Computed values

| Formula | Symmetry | System | Method | Remark | Result |
|---|---|---|---|---|---|
| sulvanite-type copper tantalum telluride | - | temperature: 300 | r2SCAN | - | r2SCAN Boltzmann-transport lattice thermal conductivity κl along the best-conducting direction at 300 K 4.43 W/m·K; mean κ_lat at 300 K with no phonon–isotope scattering (r2SCAN phonon BTE) 4.48 W/m·K; proportion of the scattering of heat-conducting phonons due to four-phonon processes at 300 K with the r²SCAN meta-GGA 8.2 %; phonon mean free path at which the normalized cumulative κL reaches 0.5 (BTE with r2SCAN, T = 300 K) 70.3 nm; κ_lat along the a axis at 300 K from the phonon Boltzmann equation in r2SCAN 4.43 W/m·K; phonon thermal conductivity along b at 300 K from r²SCAN Boltzmann transport calculations 4.43 W/m·K |
| monoclinic dibismuth tetroxide (BiO2) | #15 | - | r2SCAN | - | r2SCAN Boltzmann-transport lattice thermal conductivity κl along the best-conducting direction at 300 K 6.38 W/m·K |
| monoclinic copper zinc tin sulphide (Cu2ZnSnS4) | #7 | - | r2SCAN | - | r2SCAN Boltzmann-transport lattice thermal conductivity κl along the best-conducting direction at 300 K 9.10 W/m·K |
| cubic AcSb (actinium antimonide) | #225 | - | r2SCAN | - | r2SCAN Boltzmann-transport lattice thermal conductivity κl along the best-conducting direction at 300 K 11.63 W/m·K |
| zinc-blende ZnS | - | - | r2SCAN | - | r2SCAN Boltzmann-transport lattice thermal conductivity κl along the best-conducting direction at 300 K 36.18 W/m·K |
| cubic Zn8TeSe7 | #216 | - | r2SCAN | - | r2SCAN Boltzmann-transport lattice thermal conductivity κl along the best-conducting direction at 300 K 13.54 W/m·K; mean κ_lat at 300 K with no phonon–isotope scattering (r2SCAN phonon BTE) 14.22 W/m·K; four-phonon scattering rate of heat-carrying phonons normalized to their total rate at 300 K (Boltzmann equation, r2SCAN functional) 14.7 %; phonon mean free path at which the normalized cumulative κL reaches 0.5 (BTE with r2SCAN, T = 300 K) 149.0 nm; κ_lat along the a axis at 300 K from the phonon Boltzmann equation in r2SCAN 13.54 W/m·K; phonon thermal conductivity along b at 300 K from r²SCAN Boltzmann transport calculations 13.54 W/m·K |
| rhombohedral CdZnSeS | #160 | - | r2SCAN | - | r2SCAN Boltzmann-transport lattice thermal conductivity κl along the best-conducting direction at 300 K 5.76 W/m·K |
| Ca4SiO6 | R-3c | - | r2SCAN | - | r2SCAN Boltzmann-transport lattice thermal conductivity κl along the best-conducting direction at 300 K 7.52 W/m·K |
| orthorhombic Pb2PtO6 (lead platinum oxide) | #58 | temperature: 300 | r2SCAN | without scattering by electrons | r2SCAN Boltzmann-transport lattice thermal conductivity κl along the best-conducting direction at 300 K 7.98 W/m·K; mean κ_lat at 300 K with no phonon–isotope scattering (r2SCAN phonon BTE) 7.28 W/m·K; κ_lat along the a axis at 300 K from the phonon Boltzmann equation in r2SCAN 7.98 W/m·K; phonon thermal conductivity along b at 300 K from r²SCAN Boltzmann transport calculations 7.82 W/m·K; c-axis lattice thermal conductivity at 300 K from the Boltzmann transport equation with r2SCAN 5.99 W/m·K |
| TiGeO4 | I41md | temperature: 300 | r2SCAN | - | r2SCAN Boltzmann-transport lattice thermal conductivity κl along the best-conducting direction at 300 K 8.19 W/m·K; mean κ_lat at 300 K with no phonon–isotope scattering (r2SCAN phonon BTE) 7.90 W/m·K; four-phonon scattering rate of heat-carrying phonons normalized to their total rate at 300 K (Boltzmann equation, r2SCAN functional) 11.2 %; phonon mean free path at which the normalized cumulative κL reaches 0.5 (BTE with r2SCAN, T = 300 K) 8.6 nm; κ_lat along the a axis at 300 K from the phonon Boltzmann equation in r2SCAN 8.19 W/m·K; phonon thermal conductivity along b at 300 K from r²SCAN Boltzmann transport calculations 8.19 W/m·K |
| CsSmCdSe3 | Cmcm | - | r2SCAN | - | r2SCAN Boltzmann-transport lattice thermal conductivity κl along the best-conducting direction at 300 K 1.56 W/m·K; lattice thermal conductivity enhancement on isotopic purification at 300 K (r2SCAN) 1.5 % |
| tetragonal intermetallic KSn | #142 | - | r2SCAN | - | r2SCAN Boltzmann-transport lattice thermal conductivity κl along the best-conducting direction at 300 K 0.40 W/m·K |